Compound & Symmetry & Functional & Remark & Result & observed \\
\hline
CuAl₄As₃Te₂ & I4̄m2, #119 & HSE & - & calculated least direct gap 1.46 eV; calculated band gap with spin-orbit coupling 1.31 eV & - \\
Pd₂Ga₂O₇ & C2/m, #12 & HSE & - & calculated least direct gap 2.56 eV & - \\
AlTe & P63/mmc & HSE06+D3 & - & calculated least direct gap 2.60 eV; density 4.36 g/cm³; energy above competing phases 16 meV/atom & - \\
HgBeTe₂ & Pna2₁, #33 & HSE & - & calculated least direct gap 1.89 eV; calculated band gap with spin-orbit coupling 1.56 eV & - \\
PbGe2I6 & R-3 & HSE & - & calculated least direct gap 2.68 eV & - \\
LaCoTeO₆ & P312, #149 & HSE & - & calculated least direct gap 4.51 eV & - \\
Hg₂TeI₂ & P2₁3, #198 & HSE & - & calculated least direct gap 2.46 eV & - \\
BeSiSb₂ & Pmma, #51 & r²SCAN & - & calculated least direct gap 0.36 eV & - \\
γ-InSe & - & HSE & - & calculated least direct gap 1.15 eV; calculated band gap with spin-orbit coupling 1.12 eV & smallest direct gap = 1.35 eV (rhombohedral), band gap = 1.26 eV (γ, single crystal, 300 K, direct) \\
ordered Hg₀.₅Cd₀.₅Se & P4̄m2, #115 & HSE & - & calculated least direct gap 0.64 eV & - \\
SmBi3O6 & R3 & HSE & 4f levels left out & calculated least direct gap 3.53 eV; calculated band gap with spin-orbit coupling 2.98 eV & - \\
TiO(SeO₃) & C2/m, #12 & HSE & - & calculated least direct gap 4.08 eV & - \\
Nb₂V₄O₉ & P3̄c1, #165 & r2SCAN+U & - & calculated least direct gap 0.83 eV & - \\
YMnNbO₆ & Cm, #8 & HSE & - & calculated least direct gap 2.70 eV; calculated band gap with spin-orbit coupling 2.70 eV & - \\
CsMg6Al5Te14 & P1 & HSE & - & calculated least direct gap 2.98 eV & - \\
Ge₅P₁₂Se₅ & Pm, #6 & HSE & - & calculated least direct gap 0.78 eV & - \\